Crystal & Space group & Case & Theory & E_form [eV] \\
\hline
MgPt6Al & P4/mmm & neutral Mg-on-Pt antisite (next to 4 Al and 8 Pt), 32-atom cell, from the pure elements & r2SCAN & -1.04 \\
Ta2CuAl5 & No. 123 & neutral v_{Ta} center (next to 12 Al), 32-atom cell, from the pure elements & GAM & 3.19 \\